{"formula": "L21 MnNi2Ge", "xc": "PBEsol", "net moment [μB per atom]": 0.94}